We ran GGA-PBEsol on FeO₂Sr [P4/mmm] and found that its E_form is -2.0 eV/atom.
We ran GGA-PBEsol on CoO₂Zn [P-4m2] and found that its E_form is -1.0 eV/atom.
When GeHfSi₃Ti₃ [Pm] is calculated with r²SCAN (remark: doubtful: it includes the strain energy of another functional's geometry), the E_form is -0.8 eV/atom.
We ran PET-OMat-S (machine-learned potential) on GeNa₆Te [P-6m2] and found that its E_form is -0.4 eV/atom.
When B₂MgO₆Zr [R-3] is calculated with GGA-PBEsol (remark: doubtful: it includes the strain energy of another functional's geometry), the E_form is -2.9 eV/atom.
When NiRu₂ [Fm-3m] is calculated with r²SCAN, the E_form is 0.8 eV/atom.
We ran GGA-PBEsol on O₄PdPr₂ [I4/mmm] (remark: doubtful: the cells may be in different spin or electronic states, so their differences needn't come from the stated change) and found that its E_form is -2.5 eV/atom.
We ran GGA-PBE on HfO₆RuSr₂ [I4/m] (remark: doubtful: it includes the strain energy of another functional's geometry) and found that its E_form is -2.6 eV/atom.
We ran PET-OMAD-S (machine-learned potential) on BiPTe [P3m1] (remark: doubtful: it includes the strain energy of another functional's geometry) and found that its E_form is 0.1 eV/atom.
When Sc4InN5 [I4/mmm] is calculated with r²SCAN, the E_form is -1.7 eV/atom.
We ran GGA-PBEsol on Co2NiSi6 [I4/mmm] and found that its E_form is -0.6 eV/atom.
We ran vdW-DF-C09 on CaO₆Ru₂Sr [I-42m] (remark: doubtful: it includes the strain energy of another functional's geometry) and found that its E_form is -2.1 eV/atom.
When Re₂SeTe₇W₂ [Pm] is calculated with rev-vdW-DF2, the E_form is -0.1 eV/atom.
When IrMn₆N₂Ni [P4/mmm] is calculated with GGA-PBEsol, the E_form is -0.2 eV/atom.
We ran r²SCAN on GeMn₅NiSn [Amm2] (remark: doubtful: it includes the strain energy of another functional's geometry) and found that its E_form is 0.1 eV/atom.
When SSeW [R3m] is calculated with PBE+D3(BJ), the E_form is -0.8 eV/atom.
When Cu2HgO4 [I41/amd] is calculated with SevenNet-0 (machine-learned potential), the E_form is -0.4 eV/atom.
When CPb₂Si [Cm] is calculated with TPSS (remark: doubtful: it includes the strain energy of another functional's geometry), the E_form is 0.7 eV/atom.
We ran r²SCAN+D3(BJ) on ReSTe [R3m] and found that its E_form is -0.1 eV/atom.
We ran r²SCAN on TiO2-II [Pbcn] (remark: doubtful: it includes the strain energy of another functional's geometry) and found that its E_form is -3.3 eV/atom. Experimentally, TiO2 (tetragonal (γ)) has a formation enthalpy of -944 kJ/mol (298 K).
When MoSi₈Ti₃ [Amm2] is calculated with SCAN (remark: doubtful: it includes the strain energy of another functional's geometry), the E_form is -0.4 eV/atom.
When NaLaSn2O6 [P4/mmm] is calculated with optB88-vdW (remark: doubtful: it includes the strain energy of another functional's geometry), the E_form is -2.2 eV/atom.
When Pt₃ReS₆Se₂ [P2/m] is calculated with r²SCAN+rVV10 (remark: doubtful: it includes the strain energy of another functional's geometry), the E_form is -0.4 eV/atom.
When VCo2Ge [Fm-3m] is calculated with GGA-PBE, the E_form is -0.2 eV/atom.
We ran GGA-PBE on GaAs (gallium monoarsenide) [P4/mmm] and found that its E_form is 0.2 eV/atom. Measurements on GaAs (F-43m) find a formation enthalpy of -17 kcal/mol (298 K).
When Ge₆Si₅Ta [C2] is calculated with GGA-PBE (remark: doubtful: it includes the strain energy of another functional's geometry), the E_form is 0.3 eV/atom.
When GeMo2SnTe6 [R3] is calculated with rev-vdW-DF2, the E_form is 0.0 eV/atom.
We ran DFT-LDA on InTe (indium(II) telluride) [R3m] (remark: doubtful: it includes the strain energy of another functional's geometry) and found that its E_form is -0.3 eV/atom. In the lab, InTe (I4/mcm) shows a formation enthalpy of -17.2 kcal/mol (298 K).
We ran GGA-PBEsol on Pb2SeS [P4/mmm] and found that its E_form is -0.5 eV/atom.
When AlGa₂InSb₄ [R3m] is calculated with r²SCAN, the E_form is -0.2 eV/atom.
When HfO₆SnTa [Imm2] is calculated with LAK (remark: doubtful: it includes the strain energy of another functional's geometry), the E_form is -2.8 eV/atom.
When B₄ScTa [Pmmm] is calculated with r²SCAN (remark: doubtful: it includes the strain energy of another functional's geometry), the E_form is -0.9 eV/atom.